Simulation summary

CH3NH2 on η2-CuAl(001) with mixed Al/Cu termination (cell axes ordered b < c < a) was studied in detailed balance with unit sticking on r2SCAN+rVV10//rev-vdW-DF2 (remark: the same calculation in rev-vdW-DF2 missed its lab check on binding energies), where its log10(k_d/s⁻¹) for desorption at 200 °C equals 1.8, its log10(k_d/s⁻¹) for desorption at 300 °C equals 4.3 and its log10(k_d/s⁻¹) for desorption at 400 °C equals 6.1.

Al/Ru-terminated RuAl(110) with adsorbed Al(C2H5)2F was studied in detailed balance with unit sticking on rev-vdW-DF2 (remark: this method missed its lab check on binding energies), where its log10(k_d/s⁻¹) for desorption at 200 °C equals -2.4, its log10(k_d/s⁻¹) for desorption at 300 °C equals 1.3 and its log10(k_d/s⁻¹) for desorption at 400 °C equals 3.9.

Within detailed balance with unit sticking on r2SCAN+rVV10//rev-vdW-DF2, HMe-amd adsorbed on Al/Cu-terminated θ-CuAl2(101) (HMe-amd: N,N'-dimethylacetamidine) (remark: the same calculation in rev-vdW-DF2 missed its lab check on binding energies) is found to have a log10(k_d/s⁻¹) for desorption at 200 °C of -0.2, a log10(k_d/s⁻¹) for desorption at 300 °C of 2.9 and a log10(k_d/s⁻¹) for desorption at 400 °C of 5.0.